[PBEsol at r²SCAN's lattice] wurtzite aluminum nitride, point defect Nᵢ, charge -3, Cs symmetry: bond length N-Al (the shortest at the defect) = 1.792 Å